| compound | symmetry | method | remark | E_form [eV per atom] |
|---|---|---|---|---|
| hexagonal Zr₃Bi | #194 | PET-OMAD-S (machine-learned potential) | - | -0.3 |
| cubic TiZn₂ | #227 | LDA | - | -0.3 |
| Sn2SSe3 | P-3m1 | r²SCAN+rVV10 | doubtful: it includes the strain energy of another functional's geometry | -0.2 |
| tetragonal Pb₂BiTaO₆ | #123 | vdW-DF2 | doubtful: it includes the strain energy of another functional's geometry | -1.8 |